Simulation summary

[revTPSS] tetragonal TiPt5P (P4/mmm): density of states within about 0.4 eV of the Fermi level = 0.620 states/eV per atom
[PBEsol] trigonal V8Al4CN3 (P-3m1), Fe_Al (site 2 of 2), 8.33% Fe: density of states within about 0.4 eV of the Fermi level = 0.674 states/eV per atom, spin polarisation near the Fermi level = 0.16 %, net spin moment of the cell = 2.658 μB, largest spin moment on one atom = 2.448 μB
[PBEsol] monoclinic FrPbSb (C2/m): density of states within about 0.4 eV of the Fermi level = 0.221 states/eV per atom
[r²SCAN+SOC] tetragonal LaTa2Ru3 (P4/mmm): density of states within about 0.4 eV of the Fermi level = 0.550 states/eV per atom